formula & symmetry & system & method & result \\
\hline
(100) ZrCoGe surface & Pnma, No. 62 & 13.0 Å film & r²SCAN & electronic DOS in a window of about ±0.2 eV centered on the Fermi energy 0.681 states/eV per atom \\
Ca$_4$IrO$_6$ & R$\bar{3}$c, No. 167 & Mo incorporated on the Ir sublattice, 1 in 4 & AK13 & net spin magnetic moment per cell 1 μ_B; highest spin moment of any atom 0.400 μ_B \\